## Ba2SrZr2TiO9 [P-3m1]
SCAN results
reciprocal of the direction-averaged inverse hole effective mass: 1.247 m0

## AlN2Sc [C2/m, monoclinic]
r2SCAN meta-GGA results
reciprocal of the direction-averaged inverse hole effective mass: 0.434 m0

## AuS3SnY [Cmcm, orthorhombic]
DFT (PBEsol) results
reciprocal of the direction-averaged inverse hole effective mass: 0.335 m0

## C14H8Fe2N6O4S4 [P-1, triclinic], P = 2 GPa
r²SCAN+D3(BJ) results
remark: doubtful
reciprocal of the direction-averaged inverse hole effective mass: 2.672 m0

## NOSb [I212121, orthorhombic], ε_[001] = -1.5%, uniaxial
MS2 results
reciprocal of the direction-averaged inverse hole effective mass: 3.917 m0

## Bi2CdS4 [R-3m, rhombohedral], ε_[1-100] = +1.5%, uniaxial
PBEsol+D3(BJ) results
reciprocal of the direction-averaged inverse hole effective mass: 0.340 m0
E_strain: 1.253 meV/atom
uniaxial stress (+ tensile, − compressive): 1.185 GPa

## chalcopyrite MgSiP2 [I-42d], -3% uniaxial strain along [110]
LAK results
reciprocal of the direction-averaged inverse hole effective mass: 0.438 m0

## CdO2Pb [Pmm2, orthorhombic], P = 8 GPa
rVV10 results
reciprocal of the direction-averaged inverse hole effective mass: 0.592 m0

## chalcopyrite AgAlS2, +1.5% shear, axes [110] and [001]
r2SCAN meta-GGA results
remark: doubtful
reciprocal of the direction-averaged inverse hole effective mass: 1.280 m0

## Ni2In-type BaF2, P = 16 GPa
EV93 results
reciprocal of the direction-averaged inverse hole effective mass: 2.127 m0
median ħω of optical transitions: 13.43 eV

## Al8C2OS7 [Cm, monoclinic]
MS-PBEl results
remark: doubtful
reciprocal of the direction-averaged inverse hole effective mass: 1.248 m0

## BaBrS [Immm, orthorhombic]
r2SCAN meta-GGA results
remark: doubtful
reciprocal of the direction-averaged inverse hole effective mass: 3.415 m0

## Be2Cd4HgMgTe8 [Imm2, orthorhombic]
DFT (PBEsol) results
reciprocal of the direction-averaged inverse hole effective mass: 0.200 m0

## BrCa2I3 [P-3m1, trigonal]
r2SCAN meta-GGA results
reciprocal of the direction-averaged inverse hole effective mass: 0.749 m0

## B4CCl6O [R3m, rhombohedral], P = 1 GPa
HSE06+D3 results
remark: doubtful
reciprocal of the direction-averaged inverse hole effective mass: 3.714 m0

## O3Se [Cmcm, orthorhombic]
OFR2 results
remark: doubtful
reciprocal of the direction-averaged inverse hole effective mass: 4.614 m0

## Ca2ZnWO6 [Fm-3m]
DFT (PBEsol) results
remark: doubtful
reciprocal of the direction-averaged inverse hole effective mass: 0.659 m0

## half-Heusler GePtTi [F-43m, cubic]
SCAN+rVV10 results
reciprocal of the direction-averaged inverse hole effective mass: 0.600 m0

## O7Sn2Ta2 [C2/m, monoclinic], biaxially strained by +3% in the (001) plane
r2SCAN meta-GGA results
reciprocal of the direction-averaged inverse hole effective mass: 0.937 m0
E_strain: 10.65 meV/atom
mean in-plane stress (negative in compression): 4.095 GPa

## BrCl2Li2Rb [Immm, orthorhombic], ε_[010] = +0.8%, uniaxial
r²SCAN+rVV10 results
remark: doubtful
reciprocal of the direction-averaged inverse hole effective mass: 1.458 m0

## In4P4SeZn [R3m, rhombohedral]
DFT-LDA results
reciprocal of the direction-averaged inverse hole effective mass: 0.132 m0

## C3H6N6O5 [P21/c, monoclinic], P = 3 GPa
r2SCAN meta-GGA results
reciprocal of the direction-averaged inverse hole effective mass: 6.050 m0

## MgPb2SSeTe [Cm, monoclinic]
optPBE-vdW results
reciprocal of the direction-averaged inverse hole effective mass: 0.273 m0

## Ag2Se [Pn-3m, cubic]
AM05 results
reciprocal of the direction-averaged inverse hole effective mass: 0.875 m0
stiffness matrix element C11: 36.63 GPa
stiffness matrix element C12: 36.78 GPa
stiffness matrix element C44: -1.84 GPa
expt.: Ag2Se (P212121): hole mass 0.54 m_e